Calculated properties

reaction Ir(cod)(Cp)* → Ir(cyclo[CCHCHCHCH])(cod)* + H* on Ir(211) precovered with 1.6 (Cp) per nm², 1.82 nm² cell, cod: 1,5-cyclooctadiene by RPBE//rev-vdW-DF2 (remark: the barrier may be far too high, as the path may not begin at the reactant's lowest pose; any barrier to entering the layer is left out) => apparent activation energy relative to the gas-phase reactant 1.14 eV
reaction Ru(acac)2(CO)2* → Ru(CH3C(O)CC(CH3)O)(acac)(CO)2* + H* on Al-terminated RuAl(100) precovered with 4.3 C2H5 per nm², 1.61 nm² cell, acac: acetylacetonate by r2SCAN+rVV10//rev-vdW-DF2 (remark: the same calculation in rev-vdW-DF2 missed its lab check on clean surfaces' barriers; any barrier to entering the layer is left out) => apparent activation energy relative to the gas-phase reactant -1.33 eV
H$_2$O* dissociation to OH* + H* on CH$_3$/Ru(0001) with 6.9 CH$_3$ species/nm², slab area 1.02 × 10⁻¹⁴ cm² per cell by optB88-vdW//rev-vdW-DF2 (remark: the same calculation in rev-vdW-DF2 missed its lab check on clean surfaces' barriers; any barrier to entering the layer is left out) => apparent activation energy relative to the gas-phase reactant 0.17 eV
Mo((CH$_3$)$_3$CN)2(N(CH$_3$)$_2$)2* → Mo(CH$_3$C(CH$_2$)(CH$_3$)N)((CH$_3$)$_3$CN)(N(CH$_3$)$_2$)2* + H* on Mo(321) with 9.0 NH/nm² preadsorbed, slab area 1.67 × 10⁻¹⁴ cm² per cell by optB88-vdW//rev-vdW-DF2 (remark: the same calculation in rev-vdW-DF2 missed its lab check on clean surfaces' barriers; the barrier may be far too high, as the path may not begin at the reactant's lowest pose; the search may have missed a lower arrangement of the layer; any barrier to entering the layer is left out) => apparent activation energy relative to the gas-phase reactant -0.09 eV
the reaction Al(CH3)3* → Al(CH3)2* + CH3* on Al-terminated Al3Ta(110) precovered with 8.6 CH3O per nm², 1.4 nm² cell by rev-vdW-DF2 (remark: this method missed its lab check on clean surfaces' barriers; the layer has a lower arrangement that the search missed; the saddle has no imaginary mode on a rigid slab; the surface itself rearranges; the layer rearranges into a higher form than its reference, and a lower one may exist; getting through the layer probably has a higher barrier) => apparent activation energy relative to the gas-phase reactant 1.60 eV
SiH$_2$I$_2$* → SiHI$_2$* + H* on Co/Si-terminated CoSi(100) with 3.2 Me-amd per nm², 1.56 nm² cell, Me-amd: N,N'-dimethylacetamidinate by optB88-vdW//rev-vdW-DF2 (remark: the same calculation in rev-vdW-DF2 missed its lab check on clean surfaces' barriers; the layer has a lower arrangement that the search missed; the barrier may be too low, as DFT didn't follow the whole path; any barrier to entering the layer is left out) => apparent activation energy relative to the gas-phase reactant 0.02 eV
SiHCl$_3$(ads) → SiCl$_3$(ads) + H(ads) on Si-terminated tetragonal WSi$_2$(112), CO-precovered at 9.6 nm⁻², slab area 1.24 × 10⁻¹⁴ cm² per cell by RPBE//rev-vdW-DF2 (remark: the layer has a lower arrangement that the search missed; the barrier may be far too high, as the path may not begin at the reactant's lowest pose; the saddle has no imaginary mode on a rigid slab; a structure isn't fully relaxed; the surface itself rearranges; counts from the reactant's rearranged layer; the top may be too high, as its layer is in a higher form than the reactant's; the search may have missed a lower arrangement of the layer; may include a further rebuilding of the surface; the layer is metastable; the saddle is mainly another motion than the bond's breaking) => apparent activation energy relative to the gas-phase reactant 2.06 eV, transition-state energy relative to that on the clean surface, both referenced to the gas phase 1.20 eV
the reaction Si3H8* → SiH3SiH2SiH2* + H* on Si-terminated Mo3Si(110) precovered with 14.8 F per nm², 1.35 nm² cell by rev-vdW-DF2 (remark: this method missed its lab check on clean surfaces' barriers; the layer has a lower arrangement that the search missed; the surface itself rearranges; counts from the reactant's rearranged layer; the top may be too high, as its layer is in a higher form than the reactant's; may include a further rebuilding of the surface; any barrier to entering the layer is left out) => apparent activation energy relative to the gas-phase reactant 0.14 eV
surface reaction AlH(CH$_3$)$_2$(ads) → Al(CH$_3$)$_2$(ads) + H(ads) on Al/Sc-terminated Al$_3$Sc(111) initially covered with 5.2 I adatoms per nm², slab area 1.16 × 10⁻¹⁴ cm² per cell by rev-vdW-DF2 (remark: this method missed its lab check on clean surfaces' barriers; any barrier to entering the layer is left out) => apparent activation energy relative to the gas-phase reactant -1.08 eV
Cl loss from Al(CH$_3$)$_2$Cl* to give Al(CH$_3$)$_2$* and Cl* on the Al-terminated (110) facet of Al$_3$Ti already carrying 6.4 I adatoms per nm², slab area 1.4 × 10⁻¹⁴ cm² per cell by RPBE//rev-vdW-DF2 (remark: the layer has a lower arrangement that the search missed; the saddle has no imaginary mode on a rigid slab; the surface itself rearranges; counts from the reactant's rearranged layer; the top may be too high, as its layer is in a higher form than the reactant's) => apparent activation energy relative to the gas-phase reactant 1.51 eV
Ni(PF$_3$)$_4$* ⟶ Ni(PF$_3$)$_3$* + PF$_3$* on Al/Ni-terminated NiAl(110) with a CH$_3$CH(CH$_2$)CH$_3$ areal density of 1.8 per nm², slab area 1.64 × 10⁻¹⁴ cm² per cell by RPBE//rev-vdW-DF2 (remark: only an estimate, as no saddle converged) => apparent activation energy relative to the gas-phase reactant 2.63 eV, transition-state energy relative to that on the clean surface, both referenced to the gas phase 0.98 eV
H loss from Ni(CH$_2$CHCH$_2$)$_2$* to give Ni(CH$_2$CHCH$_2$)(CH$_2$CHCH)* and H* on the Si-terminated (111) facet of NiSi$_2$ already carrying 7.8 Cl adatoms per nm², slab area 1.15 × 10⁻¹⁴ cm² per cell by optB88-vdW//rev-vdW-DF2 (remark: the same calculation in rev-vdW-DF2 missed its lab check on clean surfaces' barriers; the surface itself rearranges; the layer rearranges into a higher form than its reference, and a lower one may exist) => apparent activation energy relative to the gas-phase reactant 1.43 eV